Cs2Al2P2S (C2/m), (110) surface, 11.2 Å film by HISS+SOC (remark: doubtful: it includes the strain energy of another functional's geometry) -> surface energy 0.36 J/m2
CoAu5 (P4/mmm), (101) surface, 11.1 Å film by EAM (force field) -> surface energy 1.23 J/m2
hexagonal Sc₃PtZn₃Si₂ (No. 189), (101̄0) surface plane, t_film = 11.3 Å by HSE06 (remark: doubtful: it includes the strain energy of another functional's geometry) -> surface energy 1.63 J/m2
triclinic CsHIF₇ (No. 2), (010) surface plane, t_film = 15.5 Å by PBEsol -> surface energy 0.13 J/m2
orthorhombic Y₂FeNiGe₄ (No. 38), (010) surface plane, t_film = 10.2 Å by MACE-MPA-0 (machine-learned potential) (remark: doubtful: the cells may differ in a second way, such as a distortion that only some of them made, so their differences needn't come from the stated change) -> surface energy 1.18 J/m2
tetragonal KMoPO₅Cl (No. 129), (100) surface plane, t_film = 9.7 Å by HSE06 -> surface energy 0.45 J/m2
monoclinic Sr₂Sn₃O₈ (No. 12), (110) surface plane, t_film = 5.6 Å by HSE06 -> surface energy 1.03 J/m2
monoclinic YMoN₃ (No. 11), (010) surface plane, t_film = 7.3 Å by LDA (remark: doubtful: it includes the strain energy of another functional's geometry) -> surface energy 1.43 J/m2
tetragonal IrPt₄Pd₃ (No. 139), (100) surface plane, t_film = 9.7 Å by LDA (remark: doubtful: it includes the strain energy of another functional's geometry) -> surface energy 2.68 J/m2
monoclinic LiTlHgTe₂ (No. 12), (001) surface plane, t_film = 9.1 Å by N12 (remark: doubtful: it includes the strain energy of another functional's geometry) -> surface energy 0.06 J/m2
Ti3SiC (Pnma), (001) surface, 11.8 Å film by r2SCAN+D3(BJ)-ATM -> surface energy 2.77 J/m2
rhombohedral Bi₂AsTe (No. 166), (101̄0) surface plane, t_film = 5.2 Å by PET-OMat-S (machine-learned potential) -> surface energy 0.22 J/m2